Q: What does one-shot HSE06 on r2SCAN+rVV10 orbitals and geometries give for an m-HfO2 (001) slab in vacuum (P21/c, 6 cation layers) (2 × 1 lateral supercell, no passivation, Lu_Hf ×2 and V_O ×1 per 53 Å² cell, dopants in the outermost cation plane) (remark: not checked against measurements; the k-mesh can miss a band edge; 4f levels left out)?
A: The ionisation energy at the face closer to the dopants is 7.63 eV, the IP (far surface) is 8.03 eV, the electron affinity Eea of the film face nearer the dopant atoms is 2.37 eV, the electron affinity Eea of the film face away from the dopants is 2.77 eV and the calculated bandgap energy (counting any surface states) is 5.26 eV.

Task: estimate the one-shot HSE06 on r2SCAN+rVV10 orbitals and geometries result for an unsupported 6-cation-layer ZrO2 (100) slab cleaved from the centrosymmetric orthorhombic Pbcn phase ((a, b, c) = (5.0, 5.6, 5.2) Å for indexing, 2:1 F-for-O exchange on both faces, 1 O replaced per face per 29 Å² cell) (remark: not checked against measurements; the Pbcn crystal isn't quite a minimum; the k-mesh can miss a band edge).
Answer: energy from the valence band maximum to the vacuum level (average of both surfaces) 9.52 eV, electron affinity E_vac − EC (avg. of both sides) 3.71 eV and calculated bandgap energy (counting any surface states) 5.81 eV

Q: What does r2SCAN+rVV10 give for an unsupported (011) nanosheet comprising 8 cationic layers of orthorhombic Pca21-Hf0.5Zr0.5O2 (polar axis c, Hf and Zr in alternate planes, with 1 × (O added as a peroxide) on each face per 37 Å² cell, faces named by its polarization as cut) (remark: not checked against measurements; the film left that phase as it relaxed, and what it became depends on the search; the k-mesh can miss a band edge)?
A: The ionization potential of the positively poled surface is 6.45 eV, the E_vac − E_VBM at the negative polar surface is 6.44 eV, the electron affinity χ of the positively poled surface is 2.29 eV, the electron affinity (negative polarization face) is 2.28 eV and the calculated bandgap energy (counting any surface states) is 4.16 eV.

Q: What does r2SCAN+rVV10 give for an unsupported (111) nanosheet comprising 6 cationic layers of orthorhombic Pca21-ZrO2 (polar axis ∥ c, per 1×2 cell (92 Å²): 2 adsorbed OH⁻ (+P face), 2 adsorbed H⁺ (−P face), 1 Si_Zr (outermost cation layer, −P face)) (remark: not checked against measurements; sensitive to the arrangement of H; the k-mesh can miss a band edge)?
A: The ionization potential of the positively poled surface is 6.38 eV, the E_vac − E_VBM at the negative polar surface is 6.41 eV, the electron affinity χ of the positively poled surface is 2.30 eV, the electron affinity (negative polarization face) is 2.32 eV and the calculated bandgap energy (counting any surface states) is 4.08 eV.

Task: estimate the r2SCAN+rVV10 result for an m-ZrO2 (001) slab in vacuum (P21/c, 6 cation layers) (2×1 cell, bare, 1 Ba on Zr sites and 1 O vacancy per 54 Å² cell, dopants in the middle layers) (remark: not checked against measurements; the doped film is only metastable; the k-mesh can miss a band edge).
Answer: ionisation energy I measured to the upper of the slab's two vacuum levels 8.07 eV, ionisation energy on the lower-vacuum-level side 7.43 eV, electron affinity of the surface with the higher vacuum level 4.34 eV, χ (surface with lower E_vac) 3.70 eV and calculated bandgap energy (counting any surface states) 3.73 eV

Task: estimate the one-shot HSE06 on r2SCAN+rVV10 orbitals and geometries result for a freestanding (101)-oriented tetragonal ZrO2 (P42/nmc) thin film with a thickness of 6 cation layers (orientation given for a 3.6 × 3.6 × 5.2 Å bulk cell, uncapped, dysprosium doping in the outermost cation plane, 2 Dy in place of Zr with 1 oxygen vacancy per 45 Å² cell) (remark: not checked against measurements; the k-mesh can miss a band edge; 4f levels left out).
Answer: ionisation energy at the face closer to the dopants 7.34 eV, IP (far surface) 7.80 eV, electron affinity Eea of the film face nearer the dopant atoms 1.94 eV, electron affinity Eea of the film face away from the dopants 2.40 eV and calculated bandgap energy (counting any surface states) 5.40 eV

Q: What does r2SCAN+rVV10 give for the free-standing (110) film of zinc blende ZnO (F-43m) that is 10 cation layers thick (4.5 × 4.5 × 4.5 Å cell setting, 2×2 lateral supercell, uptake of 3 HF per 58 Å² of each surface) (remark: not checked against measurements; sensitive to the arrangement of H; the k-mesh can miss a band edge)?
A: The energy from the valence band maximum to the vacuum level (average of both surfaces) is 6.50 eV, the electron affinity E_vac − EC (avg. of both sides) is 5.05 eV and the calculated bandgap energy (counting any surface states) is 1.45 eV.

Task: estimate the r2SCAN+rVV10 result for a free-standing (201) film of 8 cation layers cut from antipolar orthorhombic (Pbca) HfO2 (indexed on a 10.0 × 5.2 × 5.0 Å cell, with 6 H2O taken up on each face per 74 Å² cell) (remark: the same calculation in HSE06 missed its lab check; some molecules are loosely bound and turn easily; sensitive to the arrangement of H; the k-mesh can miss a band edge).
Answer: ionization energy (IE) from the bulk VBM to the mean vacuum level of the two faces 6.79 eV

Q: What does r2SCAN+rVV10 give for an unsupported (100) nanosheet comprising 6 cationic layers of orthorhombic Pca21-ZrO2 (polar axis c, bare 1×2 supercell (51 Å²), 1 Mg_Zr and 1 V_O in the middle layers) (remark: not checked against measurements; the doped film is only metastable; the k-mesh can miss a band edge)?
A: The ionisation energy I measured to the upper of the slab's two vacuum levels is 7.58 eV, the ionisation energy on the lower-vacuum-level side is 7.41 eV, the electron affinity of the surface with the higher vacuum level is 3.74 eV, the χ (surface with lower E_vac) is 3.57 eV and the calculated bandgap energy (counting any surface states) is 3.84 eV.

Task: estimate the r2SCAN+rVV10 result for a free-standing (001) film of 10 cation layers cut from rutile (P42/mnm) TiO2 (2×2 cell, with 4 × (O replaced by 2 F) on each face per 84 Å² cell) (remark: the same calculation in HSE06 missed its lab check; the k-mesh can miss a band edge).
Answer: ionization energy (IE) from the bulk VBM to the mean vacuum level of the two faces 8.64 eV

Task: estimate the r2SCAN+rVV10 result for a free-standing ZrO2 slab (parent phase: antipolar orthorhombic Pbca, orientation: (001), cation layers: 6) (indexed with a = 10.1 Å, b = 5.3 Å, c = 5.1 Å, no adsorbates, La-doped in the second cation layer, 2 La on Zr sites and 1 O vacancy per 53 Å² cell) (remark: not checked against measurements; the k-mesh can miss a band edge).
Answer: ionisation energy at the face closer to the dopants 7.86 eV, IP (far surface) 6.58 eV, electron affinity Eea of the film face nearer the dopant atoms 4.40 eV, electron affinity Eea of the film face away from the dopants 3.11 eV and calculated bandgap energy (counting any surface states) 3.46 eV

Q: What does r2SCAN+rVV10 give for a freestanding (101)-oriented tetragonal ZrO2 (P42/nmc) thin film with a thickness of 6 cation layers (Miller-indexed on a 3.6 × 3.6 × 5.2 Å cell, no adsorbates, 1 Al and 1 F on Zr and O sites respectively per 45 Å² cell in the first subsurface cation layer) (remark: not checked against measurements; the k-mesh can miss a band edge)?
A: The ionisation energy at the face closer to the dopants is 7.11 eV, the IP (far surface) is 7.15 eV, the electron affinity Eea of the film face nearer the dopant atoms is 2.85 eV, the electron affinity Eea of the film face away from the dopants is 2.89 eV and the calculated bandgap energy (counting any surface states) is 4.25 eV.

Q: What does one-shot HSE06 on r2SCAN+rVV10 orbitals and geometries give for an unsupported (001) nanosheet comprising 6 cationic layers of orthorhombic Pca21-ZrO2 (polar axis ∥ c, per 1×2 cell (53 Å²): 2 adsorbed OH⁻ (+P face), 2 adsorbed H⁺ (−P face), 1 Ce_Zr (outermost cation layer, −P face)) (remark: not checked against measurements; sensitive to the arrangement of H; the k-mesh can miss a band edge)?
A: The ionization potential of the positively poled surface is 7.43 eV, the E_vac − E_VBM at the negative polar surface is 7.08 eV, the electron affinity χ of the positively poled surface is 2.77 eV, the electron affinity (negative polarization face) is 2.43 eV and the calculated bandgap energy (counting any surface states) is 4.66 eV.

Task: estimate the r2SCAN+rVV10 result for a free-standing (001) film of 6 cation layers cut from monoclinic (P21/c) Hf0.5Zr0.5O2 (Hf and Zr in alternate planes, 2×1 cell, bare, doped with 1 Sr for Hf and 1 O vacancy per 53 Å² cell, dopants in the middle layers) (remark: not checked against measurements; the k-mesh can miss a band edge).
Answer: vacuum level minus VBM at the face whose vacuum level was higher before doping 7.27 eV, ionisation potential at the surface with the lower vacuum level before doping 7.35 eV, χ at the face whose vacuum level was higher before doping 3.75 eV, EA at the face with the lower vacuum level prior to doping 3.83 eV and calculated bandgap energy (counting any surface states) 3.52 eV

Task: estimate the r2SCAN+rVV10 result for I41/amd TiO2 (anatase) as a freestanding (101) slab 6 cation layers thick (p(2×1), clean surfaces, 1 Ce on Ti sites per 39 Å², dopants one cation layer below the surface) (remark: not checked against measurements; the k-mesh can miss a band edge).
Answer: ionisation energy at the face closer to the dopants 7.69 eV, IP (far surface) 7.70 eV, electron affinity Eea of the film face nearer the dopant atoms 5.04 eV, electron affinity Eea of the film face away from the dopants 5.05 eV and calculated bandgap energy (counting any surface states) 2.65 eV

Task: estimate the r2SCAN+rVV10 result for a freestanding (-201)-oriented film of θ-phase Al2O3 (C2/m, 6 cation layers thick) (11.8 × 2.9 × 5.6 Å cell setting, 2×1 lateral supercell, uptake of 4 H2O per 41 Å² of each surface) (remark: the same calculation in HSE06 missed its lab check; some molecules are loosely bound and turn easily; sensitive to the arrangement of H; the k-mesh can miss a band edge).
Answer: ionization energy (IE) from the bulk VBM to the mean vacuum level of the two faces 6.96 eV

Q: What does one-shot HSE06 on r2SCAN+rVV10 orbitals and geometries give for an m-Hf0.5Zr0.5O2 (001) slab in vacuum (P21/c, 6 cation layers) (Hf and Zr in alternate planes, 2×1 cell, bare, doped with 1 Y for Hf and 1 interstitial H per 53 Å² cell, dopants in the outermost cation layer at the face with the lower vacuum level before doping) (remark: not checked against measurements; the k-mesh can miss a band edge)?
A: The vacuum level minus VBM at the face whose vacuum level was higher before doping is 8.86 eV, the ionisation potential at the surface with the lower vacuum level before doping is 7.66 eV, the χ at the face whose vacuum level was higher before doping is 3.26 eV, the EA at the face with the lower vacuum level prior to doping is 2.06 eV and the calculated bandgap energy (counting any surface states) is 5.61 eV.

Q: What does one-shot HSE06 on r2SCAN+rVV10 orbitals and geometries give for a freestanding (101)-oriented tetragonal ZrO2 (P42/nmc) thin film with a thickness of 6 cation layers (Miller indices referred to a 3.6 × 3.6 × 5.2 Å cell, clean surfaces, 2 Ga substituting for Zr and 1 O vacancy per 45 Å² cell, dopants in the central layers) (remark: not checked against measurements; the doped film is only metastable; the k-mesh can miss a band edge)?
A: The ionisation energy I measured to the upper of the slab's two vacuum levels is 7.90 eV, the ionisation energy on the lower-vacuum-level side is 7.83 eV, the electron affinity of the surface with the higher vacuum level is 2.84 eV, the χ (surface with lower E_vac) is 2.77 eV and the calculated bandgap energy (counting any surface states) is 5.06 eV.

Q: What does r2SCAN+rVV10 give for an m-ZrO2 (001) slab in vacuum (P21/c, 6 cation layers) (2 × 1 lateral supercell, no passivation, Sc_Zr ×2 and V_O ×1 per 54 Å² cell, dopants in the outermost cation plane) (remark: not checked against measurements; the k-mesh can miss a band edge)?
A: The ionisation energy at the face closer to the dopants is 7.37 eV, the IP (far surface) is 8.10 eV, the electron affinity Eea of the film face nearer the dopant atoms is 3.15 eV, the electron affinity Eea of the film face away from the dopants is 3.88 eV and the calculated bandgap energy (counting any surface states) is 4.22 eV.

Task: estimate the one-shot HSE06 on r2SCAN+rVV10 orbitals and geometries result for a freestanding (111)-oriented cubic fluorite CeO2 (Fm-3m) film 5 cation layers thick (double-sided HCl adsorption, 3 per side per 51 Å² cell) (remark: this method missed its lab check; sensitive to the arrangement of H; the k-mesh can miss a band edge).
Answer: ionization energy (IE) from the bulk VBM to the mean vacuum level of the two faces 8.97 eV

Task: estimate the one-shot HSE06 on r2SCAN+rVV10 orbitals and geometries result for a freestanding (10-10)-oriented film of wurtzite GaN (P63mc, 6 cation layers thick) (2×1, bare, 1 Y for Ga per cell (33 Å²), dopants in the topmost cation layer) (remark: not checked against measurements; the k-mesh can miss a band edge).
Answer: ionisation energy at the face closer to the dopants 4.22 eV, IP (far surface) 6.51 eV, electron affinity Eea of the film face nearer the dopant atoms 1.65 eV, electron affinity Eea of the film face away from the dopants 3.94 eV and calculated bandgap energy (counting any surface states) 2.57 eV

Task: estimate the r2SCAN+rVV10 result for an m-HfO2 (001) slab in vacuum (P21/c, 6 cation layers) (2×1 cell, bare, 2 Dy_Hf + 1 V_O per 53 Å² cell, dopants in the second cation layer) (remark: not checked against measurements; includes a lasting rearrangement of the host; the k-mesh can miss a band edge; 4f levels left out).
Answer: ionisation energy at the face closer to the dopants 8.03 eV, IP (far surface) 7.42 eV, electron affinity Eea of the film face nearer the dopant atoms 3.99 eV, electron affinity Eea of the film face away from the dopants 3.37 eV and calculated bandgap energy (counting any surface states) 4.05 eV